Computed values

compound; symmetry; method; largest longitudinal e [C/m²]; largest longitudinal d [pC/N]; largest shear d [pC/N]; size of hydrostatic d [pC/N]; largest longitudinal g [mV m/N]; largest thickness coupling k2 [%]
Th3Sb4; I-43d; r²SCAN+rVV10 and r²SCAN; 0.34; 3.9; 6.8; 0.0; 12.3; 0.3
tetragonal Ag₂Sr₂TeSeF₂; #99; DFT-r2SCAN; 0.03; 1.3; 1.6; 0.0; 11.1; 0.0
tetragonal CdCu₂SiS₄; #121; DFT-r2SCAN; 0.32; 3.8; 7.7; 0.0; 43.8; 0.9
Mn3CrO8; P63mc; r²SCAN+U and HSE06; 0.37; 3.6; 9.9; 1.1; 20.3; 0.3